m-hafnium(IV) oxide, point defect $\mathrm{Ti_{Hf}}$, charge -1, spin 1/2, about C1 symmetry
functional: PBEsol on HSE06 geometries
total hafnium spin population: 0.06 electrons
total oxygen spin population: 0.11 electrons
total titanium spin population: 0.82 electrons